Calculated properties

At the HSE06 with spin–orbit coupling level, Y2CuInS4 in Cmcm, orthorhombic shows a thermopower of the undoped material at 900 K assuming DOS-proportional scattering of 101 μV/K. At the HSE06 with spin–orbit coupling level, Ag5(PO4)Se in P4/nmm shows a thermopower of the undoped material at 900 K assuming DOS-proportional scattering of -715 μV/K. According to HSE06 with spin–orbit coupling, CaSb4Te7 in P-3m1 has a thermopower of the undoped material at 300 K assuming DOS-proportional scattering of 78 μV/K, a thermopower of the undoped material at 600 K assuming DOS-proportional scattering of -58 μV/K and a thermopower of the undoped material at 900 K assuming DOS-proportional scattering of -74 μV/K. At the r2SCAN with spin–orbit coupling level, SmMgTl in P-62m, hexagonal (remark: The undoped crystal's own electrons and holes change the coefficient by 10 μV/K or more up to 10²⁰ per cm³ at 300 K, up to 10²⁰ at 600 K and up to 10²¹ at 900 K, and the second set's often at heavier doping and lower temperature too. Those values, of which some even have their sign reversed, hang on the overlap, and on giving electrons and holes the same relaxation time. r2SCAN can close a real gap. In the DFT code and without spin-orbit coupling, HSE06 gives these bands no gap) shows a thermopower of the undoped material at 300 K assuming DOS-proportional scattering of 1 μV/K, a thermopower of the undoped material at 600 K assuming DOS-proportional scattering of 7 μV/K and a thermopower of the undoped material at 900 K assuming DOS-proportional scattering of 12 μV/K. According to HSE06 with spin–orbit coupling, In2GeSe in I-42d has a thermopower of the undoped material at 300 K assuming DOS-proportional scattering of -666 μV/K, a thermopower of the undoped material at 600 K assuming DOS-proportional scattering of -288 μV/K and a thermopower of the undoped material at 900 K assuming DOS-proportional scattering of -170 μV/K. According to r2SCAN with spin–orbit coupling, TlDyS2 in R-3m, rhombohedral has a thermopower of the undoped material at 900 K assuming DOS-proportional scattering of 899 μV/K. According to r2SCAN with spin–orbit coupling, laffittite (AgHgAsS3) has a thermopower of the undoped material at 900 K assuming DOS-proportional scattering of -840 μV/K. According to HSE06 with spin–orbit coupling, CaYCuTe3 in P21/m has a thermopower of the undoped material at 600 K assuming DOS-proportional scattering of -344 μV/K and a thermopower of the undoped material at 900 K assuming DOS-proportional scattering of -347 μV/K. At the r2SCAN with spin–orbit coupling level, Cu2HgSiSe4 in I-42m, tetragonal (remark: The undoped crystal's own electrons and holes change the coefficient by 10 μV/K or more up to 10¹⁸ per cm³ at 300 K, up to 10¹⁹ at 600 K and up to 10²⁰ at 900 K, and the second set's often at heavier doping and lower temperature too. Those values, of which some even have their sign reversed, hang on the gap, and on giving electrons and holes the same relaxation time. r2SCAN usually makes a gap too narrow. HSE06 gives these bands a gap of 0.88 eV) shows a thermopower of the undoped material at 300 K assuming DOS-proportional scattering of -284 μV/K, a thermopower of the undoped material at 600 K assuming DOS-proportional scattering of -130 μV/K and a thermopower of the undoped material at 900 K assuming DOS-proportional scattering of -84 μV/K. At the r2SCAN with spin–orbit coupling level, Li2IrGa in F-43m, cubic (remark: The undoped crystal's own electrons and holes change the coefficient by 10 μV/K or more up to 10²¹ per cm³ at 300 K, up to 10²¹ at 600 K and up to 10²¹ at 900 K, and the second set's often at heavier doping and lower temperature too. Those values, of which some even have their sign reversed, hang on the overlap, and on giving electrons and holes the same relaxation time. HSE06 gives these bands no gap) shows a thermopower of the undoped material at 300 K assuming DOS-proportional scattering of -6 μV/K, a thermopower of the undoped material at 600 K assuming DOS-proportional scattering of -12 μV/K and a thermopower of the undoped material at 900 K assuming DOS-proportional scattering of -17 μV/K. According to HSE06 with spin–orbit coupling, SnS (tin(II) sulfide) in Cmcm, orthorhombic has a thermopower of the undoped material at 900 K assuming DOS-proportional scattering of -652 μV/K. At the HSE06 with spin–orbit coupling level, BaCuSb in P63/mmc, hexagonal shows a thermopower of the undoped material at 300 K assuming DOS-proportional scattering of 76 μV/K, a thermopower of the undoped material at 600 K assuming DOS-proportional scattering of 68 μV/K and a thermopower of the undoped material at 900 K assuming DOS-proportional scattering of 60 μV/K. According to r2SCAN with spin–orbit coupling, Sr5Si3 in I4/mcm (remark: The undoped crystal's own electrons and holes change the coefficient by 10 μV/K or more up to 10²¹ per cm³ at 300 K, up to 10²¹ at 600 K and up to 10²¹ at 900 K, and the second set's often at heavier doping and lower temperature too. Those values hang on the overlap, and on giving electrons and holes the same relaxation time. r2SCAN can close a real gap. HSE06 gives these bands no gap) has a thermopower of the undoped material at 300 K assuming DOS-proportional scattering of 1 μV/K, a thermopower of the undoped material at 600 K assuming DOS-proportional scattering of -22 μV/K and a thermopower of the undoped material at 900 K assuming DOS-proportional scattering of -42 μV/K. According to r2SCAN with spin–orbit coupling, Sr2MgBiP in Cmc21, orthorhombic (remark: The undoped crystal's own electrons and holes change the coefficient by 10 μV/K or more up to 10¹⁸ per cm³ at 900 K, and the second set's often at heavier doping and lower temperature too. Those values hang on the gap, and on giving electrons and holes the same relaxation time. r2SCAN usually makes a gap too narrow. HSE06 gives these bands a gap of 0.95 eV) has a thermopower of the undoped material at 600 K assuming DOS-proportional scattering of 139 μV/K and a thermopower of the undoped material at 900 K assuming DOS-proportional scattering of 12 μV/K. At the r2SCAN with spin–orbit coupling level, ZnGa2Te3Se in P1, triclinic shows a thermopower of the undoped material at 600 K assuming DOS-proportional scattering of -832 μV/K and a thermopower of the undoped material at 900 K assuming DOS-proportional scattering of -573 μV/K. According to r2SCAN with spin–orbit coupling, SrZnSn in P63/mmc, hexagonal (remark: The undoped crystal's own electrons and holes change the coefficient by 10 μV/K or more up to 10²⁰ per cm³ at 300 K, up to 10²⁰ at 600 K and up to 10²⁰ at 900 K, and the second set's often at heavier doping and lower temperature too. Those values, of which some even have their sign reversed, hang on the overlap, and on giving electrons and holes the same relaxation time. r2SCAN can close a real gap. HSE06 gives these bands no gap) has a thermopower of the undoped material at 300 K assuming DOS-proportional scattering of 106 μV/K, a thermopower of the undoped material at 600 K assuming DOS-proportional scattering of 83 μV/K and a thermopower of the undoped material at 900 K assuming DOS-proportional scattering of 64 μV/K. According to r2SCAN with spin–orbit coupling, antiperovskite Ni3InN (remark: The undoped crystal's own electrons and holes change the coefficient by 10 μV/K or more up to 10²¹ per cm³ at 300 K, up to 10²¹ at 600 K and up to 10²¹ at 900 K, and the second set's often at heavier doping and lower temperature too. Those values hang on the overlap, and on giving electrons and holes the same relaxation time. r2SCAN can close a real gap. HSE06 gives these bands no gap) has a thermopower of the undoped material at 300 K assuming DOS-proportional scattering of -11 μV/K, a thermopower of the undoped material at 600 K assuming DOS-proportional scattering of -22 μV/K and a thermopower of the undoped material at 900 K assuming DOS-proportional scattering of -32 μV/K. According to HSE06 with spin–orbit coupling, CdZn3O4 in P3m1 has a thermopower of the undoped material at 900 K assuming DOS-proportional scattering of -924 μV/K. At the r2SCAN with spin–orbit coupling level, BiCuOS in P4/nmm (remark: The undoped crystal's own electrons and holes change the coefficient by 10 μV/K or more up to 10¹⁹ per cm³ at 600 K and up to 10²⁰ at 900 K, and the second set's often at heavier doping and lower temperature too. Those values, of which some even have their sign reversed, hang on the gap, and on giving electrons and holes the same relaxation time. r2SCAN usually makes a gap too narrow. HSE06 gives these bands a gap of 0.97 eV) shows a thermopower of the undoped material at 300 K assuming DOS-proportional scattering of -588 μV/K, a thermopower of the undoped material at 600 K assuming DOS-proportional scattering of -274 μV/K and a thermopower of the undoped material at 900 K assuming DOS-proportional scattering of -181 μV/K. According to HSE06 with spin–orbit coupling, SrAgScSe3 in P21/m, monoclinic has a thermopower of the undoped material at 900 K assuming DOS-proportional scattering of -364 μV/K. According to HSE06 with spin–orbit coupling, diindium pentatelluride(I) has a thermopower of the undoped material at 600 K assuming DOS-proportional scattering of -810 μV/K and a thermopower of the undoped material at 900 K assuming DOS-proportional scattering of -559 μV/K. At the r2SCAN with spin–orbit coupling level, TaTe4 (tantalum tetratelluride) in P4/mcc, tetragonal (remark: The undoped crystal's own electrons and holes change the coefficient by 10 μV/K or more up to 10²¹ per cm³ at 300 K, up to 10²¹ at 600 K and up to 10²¹ at 900 K, and the second set's often at heavier doping and lower temperature too. Those values, of which some even have their sign reversed, hang on the overlap, and on giving electrons and holes the same relaxation time. r2SCAN can close a real gap. HSE06 gives these bands no gap) shows a thermopower of the undoped material at 300 K assuming DOS-proportional scattering of 1 μV/K, a thermopower of the undoped material at 600 K assuming DOS-proportional scattering of 0 μV/K and a thermopower of the undoped material at 900 K assuming DOS-proportional scattering of 2 μV/K. At the r2SCAN with spin–orbit coupling level, Sr2Bi in I4/mmm, tetragonal (remark: The undoped crystal's own electrons and holes change the coefficient by 10 μV/K or more up to 10²⁰ per cm³ at 300 K, up to 10²¹ at 600 K and up to 10²¹ at 900 K, and the second set's often at heavier doping and lower temperature too. Those values, of which some even have their sign reversed, hang on the overlap, and on giving electrons and holes the same relaxation time. r2SCAN can close a real gap. HSE06 gives these bands no gap) shows a thermopower of the undoped material at 300 K assuming DOS-proportional scattering of -2 μV/K, a thermopower of the undoped material at 600 K assuming DOS-proportional scattering of -44 μV/K and a thermopower of the undoped material at 900 K assuming DOS-proportional scattering of -55 μV/K. According to r2SCAN with spin–orbit coupling, RbCuO in I4/mmm, tetragonal (remark: The undoped crystal's own electrons and holes change the coefficient by 10 μV/K or more up to 10¹⁸ per cm³ at 900 K, and the second set's often at heavier doping and lower temperature too. Those values hang on the gap, and on giving electrons and holes the same relaxation time. r2SCAN usually makes a gap too narrow; The holes are so heavy that they may hop rather than move in bands, which the calculation assumes) has a thermopower of the undoped material at 900 K assuming DOS-proportional scattering of -822 μV/K. According to r2SCAN with spin–orbit coupling, CuInSnS4 thiospinel in Imma, orthorhombic (remark: The undoped crystal's own electrons and holes change the coefficient by 10 μV/K or more up to 10¹⁸ per cm³ at 600 K and up to 10¹⁹ at 900 K, and the second set's often at heavier doping and lower temperature too. Those values, of which some even have their sign reversed, hang on the gap, and on giving electrons and holes the same relaxation time. r2SCAN usually makes a gap too narrow. HSE06 gives these bands a gap of 1.32 eV) has a thermopower of the undoped material at 600 K assuming DOS-proportional scattering of -544 μV/K and a thermopower of the undoped material at 900 K assuming DOS-proportional scattering of -383 μV/K. At the r2SCAN with spin–orbit coupling level, MgCdTe2 in P3m1, trigonal shows a thermopower of the undoped material at 900 K assuming DOS-proportional scattering of -917 μV/K. According to r2SCAN with spin–orbit coupling, CuRhO2 in P63/mmc (remark: The undoped crystal's own electrons and holes change the coefficient by 10 μV/K or more up to 10¹⁹ per cm³ at 900 K, and the second set's often at heavier doping and lower temperature too. Those values, of which some even have their sign reversed, hang on the gap, and on giving electrons and holes the same relaxation time. r2SCAN usually makes a gap too narrow. HSE06 gives these bands a gap of 2.25 eV) has a thermopower of the undoped material at 600 K assuming DOS-proportional scattering of -783 μV/K and a thermopower of the undoped material at 900 K assuming DOS-proportional scattering of -550 μV/K. At the HSE06 with spin–orbit coupling level, Cd2SeS in I-42d shows a thermopower of the undoped material at 900 K assuming DOS-proportional scattering of -962 μV/K. At the HSE06 with spin–orbit coupling level, antiperovskite rubidium auride oxide in Pm-3m, cubic shows a thermopower of the undoped material at 600 K assuming DOS-proportional scattering of -792 μV/K and a thermopower of the undoped material at 900 K assuming DOS-proportional scattering of -532 μV/K. According to r2SCAN with spin–orbit coupling, CuMg2InSe4 in Cm, monoclinic (remark: The undoped crystal's own electrons and holes change the coefficient by 10 μV/K or more up to 10¹⁸ per cm³ at 300 K, up to 10¹⁹ at 600 K and up to 10²⁰ at 900 K, and the second set's often at heavier doping and lower temperature too. Those values, of which some even have their sign reversed, hang on the gap, and on giving electrons and holes the same relaxation time. r2SCAN usually makes a gap too narrow. HSE06 gives these bands a gap of 1.02 eV) has a thermopower of the undoped material at 300 K assuming DOS-proportional scattering of -390 μV/K, a thermopower of the undoped material at 600 K assuming DOS-proportional scattering of -187 μV/K and a thermopower of the undoped material at 900 K assuming DOS-proportional scattering of -130 μV/K. At the r2SCAN with spin–orbit coupling level, Hg2Cd3SeS4 in I-4m2, tetragonal (remark: The undoped crystal's own electrons and holes change the coefficient by 10 μV/K or more up to 10¹⁸ per cm³ at 600 K and up to 10¹⁹ at 900 K, and the second set's often at heavier doping and lower temperature too. Those values, of which some even have their sign reversed, hang on the gap, and on giving electrons and holes the same relaxation time. r2SCAN usually makes a gap too narrow. HSE06 gives these bands a gap of 0.99 eV) shows a thermopower of the undoped material at 300 K assuming DOS-proportional scattering of -793 μV/K, a thermopower of the undoped material at 600 K assuming DOS-proportional scattering of -371 μV/K and a thermopower of the undoped material at 900 K assuming DOS-proportional scattering of -237 μV/K. According to r2SCAN with spin–orbit coupling, GaAlSbAs in R3m, rhombohedral (remark: The undoped crystal's own electrons and holes change the coefficient by 10 μV/K or more up to 10¹⁹ per cm³ at 300 K, up to 10¹⁹ at 600 K and up to 10²⁰ at 900 K, and the second set's often at heavier doping and lower temperature too. Those values, of which some even have their sign reversed, hang on the gap, and on giving electrons and holes the same relaxation time. r2SCAN usually makes a gap too narrow. HSE06 gives these bands a gap of 0.04 eV) has a thermopower of the undoped material at 300 K assuming DOS-proportional scattering of -112 μV/K, a thermopower of the undoped material at 600 K assuming DOS-proportional scattering of -117 μV/K and a thermopower of the undoped material at 900 K assuming DOS-proportional scattering of -99 μV/K.